amorphous In-Ga oxide (In:Ga = 1:5), Ga atom (bonded to 4 O; 3.97 Å from the defect) at an O vacancy (charge +2; the missing O was bonded to 1 In and 2 Ga; nearest metals Ga at 2.5 Å, In at 2.7 Å, In at 3.4 Å, Ga at 3.6 Å and Ga at 3.7 Å); LAK on r2SCAN geometries (remark: such values missed their lab check; a learned potential made the glass; includes a lasting rearrangement of the glass); gallium-71 quadrupolar coupling C_Q 8.4 MHz